Within r²SCAN+rVV10, Ba4Se in Pm-3m is found to have a total magnetic moment per atom of 0.00 μB per atom.
Zr5Co2Ga in I4/mcm was studied in r2SCAN, where its total magnetic moment per atom equals 0.00 μB per atom.
LaCrAs2 in R-3m was studied in r2SCAN, where its total magnetic moment per atom equals 0.00 μB per atom.
Within r2SCAN, CoNiZnAl in F-43m is found to have a total magnetic moment per atom of 0.00 μB per atom.
Within r2SCAN, Ti6BiSb in Amm2 is found to have a total magnetic moment per atom of 0.00 μB per atom.
C4H8K2N4NiO10 in P21/c was studied in r²SCAN+U+rVV10, where its total magnetic moment per atom equals 0.00 μB per atom.
Ba4Mn3ThO12 in R-3m was studied in r²SCAN+U, where its total magnetic moment per atom equals 0.00 μB per atom.
CuAl2Si2O7F2 in Pnma was studied in r2SCAN, where its total magnetic moment per atom equals 0.00 μB per atom.
Cr3GeC in Cmcm was studied in r2SCAN, where its total magnetic moment per atom equals 0.00 μB per atom.
Within r2SCAN, FePt2 in I4/mmm is found to have a total magnetic moment per atom of 1.30 μB per atom.
Cs2RbHgF6 in Fm-3m was studied in r2SCAN, where its total magnetic moment per atom equals 0.10 μB per atom.
Within r²SCAN+rVV10, Ag3OsBr8 in C222 is found to have a total magnetic moment per atom of 0.00 μB per atom.
La3Co2Ni4 in C2/m was studied in r2SCAN, where its total magnetic moment per atom equals 0.00 μB per atom.
Within r2SCAN, Y5NiIn2 in Pbam is found to have a total magnetic moment per atom of 0.03 μB per atom.
FePd6Zn5 in C2/m was studied in r2SCAN, where its total magnetic moment per atom equals 0.00 μB per atom.
WNi2Rh2 in C2/m was studied in r2SCAN, where its total magnetic moment per atom equals 0.23 μB per atom.
Within r²SCAN+U, PaHfMoO6 in P-31c is found to have a total magnetic moment per atom of 0.00 μB per atom.
C22H28CoN2O10 in P-1 was studied in r²SCAN+rVV10, where its total magnetic moment per atom equals 0.05 μB per atom.
Within r2SCAN, GdPd2Ge2 in I4/mmm is found to have a total magnetic moment per atom of 0.00 μB per atom.
LuMn4Al8 in I4/mmm was studied in r2SCAN, where its total magnetic moment per atom equals 0.00 μB per atom.
Pu2Pt3Si5 in Ibam was studied in r2SCAN, where its total magnetic moment per atom equals 0.00 μB per atom.
BaCa2Ag in Cmcm was studied in r2SCAN, where its total magnetic moment per atom equals 0.07 μB per atom.
Within r2SCAN, Fe5GaP in P4/mmm is found to have a total magnetic moment per atom of 0.00 μB per atom.
C14H18Fe in P-1 was studied in r²SCAN+rVV10, where its total magnetic moment per atom equals 0.03 μB per atom.